Formula & Space group & System & Functional & Remark & Result & measured \\
\hline
tetragonal Zn$_{2}$OS & I$\bar{4}$2d, no. 122 & - & HSE06 & - & calculated energy gap 2.56 eV & ZnO0.5S0.5 (alloy): band gap = 2.6 eV (film) \\
orthorhombic Rb$_{3}$NbSe$_{3}$Te & Cmc2$_{1}$, no. 36 & Cm configuration, 40% heteroatomic pairs & MS2 & doubtful: it includes the strain energy of another functional's geometry & heat of formation -1.08 eV atom⁻¹ & - \\
orthorhombic AsNS$_{2}$Cl$_{6}$ & Immm, no. 71 & - & HSE06+D3 & - & calculated energy gap 2.31 eV & - \\
chalcopyrite-type CuPN$_{2}$ & - & +1.6% (100) biaxial strain & HSE06 & - & average electron effective mass 0.38 m_e & - \\
cubic Ni & Fm$\bar{3}$m, no. 225 & - & r²SCAN & - & K$_{0}$ 214 GPa & bulk modulus = 190 GPa (adiabatic) \\
Hf6Zn4CdSi & Cmmm & - & r²SCAN+SOC & doubtful: it includes the strain energy of another functional's geometry & heat of formation -0.20 eV atom⁻¹ & - \\
triclinic C$_{6}$H$_{6}$Cl$_{6}$FeO$_{9}$Ru$_{2}$ & P$\bar{1}$, no. 2 & at 1 GPa & HSE06 & - & calculated energy gap 3.16 eV & - \\
triclinic C$_{12}$H$_{4}$I$_{4}$Te$_{2}$S$_{4}$ & P$\bar{1}$, no. 2 & - & rVV10 & - & heat of formation 0.19 eV atom⁻¹ & - \\